Calculated properties

According to DD-r²SCAN, Se on N's site in β-Si3N4 (space group P63/m) (on the N site with 3 Si neighbours at a mean 1.73 Å, net spin 1 μB at charge +2 and 0 μB at charge +1, in a metastable form at charge +1) (remark: such values missed their lab check) has an emission linewidth at 0 K for electron capture by the +2 charge state of 0.63 eV.
According to ωB97M-V//ωB97X-D3(BJ), the gas-phase dissociation AlF3(NHMe2)⁺ (in loosely held pieces) → AlF3⁺ + HNMe2 (remark: not checked against measurements; unsure, as CCSD(T) disagrees) has a dissociation energy D_0 of 6.38 eV.
At the scalar-relativistic Hartree-Fock level, an isolated neutral O–Mo atom pair (lowest-lying state found, measured from the free-atom dissociation limit) (remark: not checked against measurements) shows an energy relative to the separated atoms at R = 0.15 Å of 11014.5 eV, an energy relative to the separated atoms at R = 0.2 Å of 6482.0 eV, an energy relative to the separated atoms at R = 0.25 Å of 4078.1 eV, an energy relative to the separated atoms at R = 0.3 Å of 2666.3 eV, an energy relative to the separated atoms at R = 0.35 Å of 1810.8 eV and an energy relative to the separated atoms at R = 0.4 Å of 1275.9 eV.
According to r²SCAN+rVV10, the etch step (*CH2)(*O)2SiF + H(g) → (*O)2SiF• + *CH3 (H• breaking the Si-C back bond, from the C side; CH2 in place of one of the site's O neighbours) on silanol-terminated alpha-cristobalite SiO$_{2}$ (101) surface, 4.9 OH nm⁻², all single silanols (cell area 1.63 nm²) (remark: this method missed its lab check on barriers; semilocal DFT tends to lower or remove radicals' barriers; the product probably lies well above its usual form) has a reverse reaction barrier of 1.12 eV.